Simulation summary

DFT (r2SCAN) gives a Zn atom (bonded to 4 O; to 5 O without the defect; 2.24 Å from the defect) at an O vacancy (charge 0; the missing O was bonded to 2 In and 1 Zn; nearest metals In at 1.6 Å, In at 1.7 Å, Zn at 2.2 Å, Ga at 3.2 Å and Zn at 3.3 Å) in underdense amorphous InGaZnO₄ of density 5.24 g/cm³ (remark: not checked against measurements; a learned potential made the glass; with the core hole its sign may differ) a Zn 1s binding energy shift in the initial-state approximation, relative to the Zn mean in the pristine film of 0.08 eV and a Zn 1s binding energy shift without final-state effects, relative to the same atom in the absence of the defect of 0.53 eV.
DFT (r2SCAN) gives a Zn atom (bonded to 5 O; 3.38 Å from the defect) at interstitial H (charge -1; as H on metal; nearest metals Zn at 1.7 Å, In at 1.8 Å, Zn at 2.6 Å, Ga at 3.2 Å and Zn at 3.2 Å) in amorphous multicomponent oxide with In, Ga and Zn cations in a mole ratio of 1:1:4 (remark: not checked against measurements; a learned potential made the glass; usually not the lowest form at this charge; without the cell's charged background, about 0.2 eV higher per unit of positive charge; with the core hole its sign may differ) a Zn 1s binding energy shift in the initial-state approximation, relative to the Zn mean in the pristine film of -0.46 eV and a Zn 1s binding energy shift without final-state effects, relative to the same atom in the absence of the defect of -0.40 eV.
DFT (r2SCAN) gives a Zn atom (bonded to 5 O; 3.68 Å from the defect) at interstitial H (charge +1; as a hydroxyl; nearest metals Ga at 2.4 Å, Zn at 2.5 Å, Zn at 2.5 Å, Zn at 2.6 Å and Zn at 2.8 Å) in amorphous Ga-Zn oxide (Ga:Zn = 1:2) (remark: not checked against measurements; a learned potential made the glass; includes a lasting rearrangement of the glass; without the cell's charged background, about 0.2 eV higher per unit of positive charge; with the core hole its sign may differ) a Zn 1s binding energy shift in the initial-state approximation, relative to the Zn mean in the pristine film of 0.14 eV and a Zn 1s binding energy shift without final-state effects, relative to the same atom in the absence of the defect of 0.15 eV.
DFT (r2SCAN) predicts that a Zn atom (bonded to 4 O; 2.95 Å from the defect) at interstitial H (charge -1; as a hydroxyl; nearest metals Zn at 2.6 Å, In at 2.7 Å, In at 2.8 Å, Zn at 2.9 Å and Zn at 2.9 Å) in a-In-Zn-O (cation ratio In:Zn = 1:3) (remark: not checked against measurements; a learned potential made the glass; it may ionize in a larger cell; metals trap two of the electrons, and in HSE06 such forms are almost never as stable as charge +1; without the cell's charged background, about 0.2 eV higher per unit of positive charge; with the core hole its sign may differ) has a Zn 1s binding energy shift in the initial-state approximation, relative to the Zn mean in the pristine film of 0.33 eV and a Zn 1s binding energy shift without final-state effects, relative to the same atom in the absence of the defect of 0.08 eV.
DFT (r2SCAN) predicts that a Zn atom (bonded to 3 O and 1 H; to 4 O without the defect; 1.72 Å from the defect) at an O vacancy holding one H (charge +1; as H on metal; the missing O was bonded to 1 In, 1 Ga and 2 Zn; nearest metals Zn at 2.0 Å, Zn at 2.0 Å, In at 2.5 Å, Ga at 2.9 Å and Ga at 3.2 Å) in amorphous multicomponent oxide with In, Ga and Zn cations in a mole ratio of 3:1:2 (remark: not checked against measurements; a learned potential made the glass; without the cell's charged background, about 0.2 eV higher per unit of positive charge; with the core hole its sign may differ) has a Zn 1s binding energy shift in the initial-state approximation, relative to the Zn mean in the pristine film of 0.72 eV and a Zn 1s binding energy shift without final-state effects, relative to the same atom in the absence of the defect of 0.56 eV.
DFT (r2SCAN) gives a Zn atom (neighbours O at 2.01, 2.03 and 2.07 Å; H at 1.65 Å; nearest metal Zn at 2.63 Å; 1.65 Å from the defect) at an O vacancy holding one H (charge -1; as H on metal; the missing O was bonded to 1 In and 2 Zn; nearest metals Zn at 1.9 Å, Zn at 2.3 Å, Zn at 2.9 Å, In at 2.9 Å and Zn at 3.3 Å) in amorphous In-Ga-Zn oxide (In:Ga:Zn = 1:1:2) (remark: not checked against measurements; a learned potential made the glass; it may ionize in a larger cell; metals trap two of the electrons, and in HSE06 such forms are almost never as stable as charge +1; includes a lasting rearrangement of the glass; without the cell's charged background, about 0.2 eV higher per unit of positive charge; with the core hole its sign may differ) a Zn 1s binding energy shift in the initial-state approximation, relative to the Zn mean in the pristine film of 0.81 eV and a Zn 1s binding energy shift without final-state effects, relative to the same atom in the absence of the defect of 0.80 eV.
DFT (r2SCAN) gives a Zn atom (bonded to 4 O; 3.00 Å from the defect) at an O vacancy holding two H (charge +2; as one H on metal and a hydroxyl; the missing O was bonded to 4 In; nearest metals In at 1.9 Å, In at 2.2 Å, In at 2.3 Å, In at 2.3 Å and Zn at 3.5 Å) in amorphous In-Zn oxide (In:Zn = 1:1) (remark: not checked against measurements; a learned potential made the glass; without the cell's charged background, about 0.2 eV higher per unit of positive charge; with the core hole its sign may differ) a Zn 1s binding energy shift in the initial-state approximation, relative to the Zn mean in the pristine film of 0.17 eV and a Zn 1s binding energy shift without final-state effects, relative to the same atom in the absence of the defect of 0.01 eV.
DFT (r2SCAN) predicts that a Zn atom (bonded to 4 O; 3.50 Å from the defect) at interstitial H (charge -1; as a hydroxyl; nearest metals Zn at 2.5 Å, Ga at 2.6 Å, Zn at 2.6 Å, Zn at 2.6 Å and Zn at 2.6 Å) in a-Ga-Zn-O (cation ratio Ga:Zn = 1:1) (remark: not checked against measurements; a learned potential made the glass; it may ionize in a larger cell; metals trap two of the electrons, and in HSE06 such forms are almost never as stable as charge +1; includes a lasting rearrangement of the glass; without the cell's charged background, about 0.2 eV higher per unit of positive charge; with the core hole its sign may differ) has a Zn 1s binding energy shift in the initial-state approximation, relative to the Zn mean in the pristine film of 0.37 eV and a Zn 1s binding energy shift without final-state effects, relative to the same atom in the absence of the defect of 0.09 eV.